First-principles data

formula, case, theory, remark, maximum of the proposed path's energy profile (separately adsorbed products set to zero) [eV]
O3* dissociation to O2* + O* on O/Ir(211) with an initial coverage of 9.1 O atoms/nm², 1.09 nm² cell, optB88-vdW//rev-vdW-DF2, "the same calculation in rev-vdW-DF2 missed its lab check on clean surfaces' barriers; the layer rearranges into a higher form than its reference, and a lower one may exist; the layer has a lower arrangement that the search missed; the search may have missed a lower arrangement of the layer; no saddle, as the path falls straight to the products", 2.60